## AlB2-type ThSi2(21-30)
DFT-r2SCAN results
E_surf: 0.98 J m-2

## Li2AgAsS4(1 1 2) in I-42m, #121
DFT-r2SCAN results
E_surf: 0.40 J m-2

## Ba2AuBi(3 3 1) in Fm-3m, #225
DFT-r2SCAN results
E_surf: 0.46 J m-2

## Ti5Sn(0 0 1) in Cmmm, #65
DFT-r2SCAN results
E_surf: 1.75 J m-2

## Rb2S3 in Cmc21, (111) surface
r2SCAN+rVV10 results
E_surf: 0.30 J m-2

## Sr2OTe(0 0 1) in P4/nmm, #129
DFT-r2SCAN results
E_surf: 0.29 J m-2

## Mg2Ga(10-13) in P-62c, #190
DFT-r2SCAN results
E_surf: 0.78 J m-2

## Heusler MgNi2In in Fm-3m, (111) surface, no spin
DFT-r2SCAN results
E_surf: 1.51 J m-2

## BaAl2SiS6(1 0 0) in P1, #1
DFT-r2SCAN results
remark: may be polar
E_surf: 0.60 J m-2

## SrLaAu3(1 0 1) in Cmcm, #63
DFT-PBEsol results
E_surf: 0.76 J m-2

## Hf2NbIn(3 3 1) in Fm-3m, #225
DFT-r2SCAN results
E_surf: 1.95 J m-2

## CrN2(10-11) in P6_3/mmc, #194, no spin
DFT-r2SCAN results
E_surf: 2.73 J m-2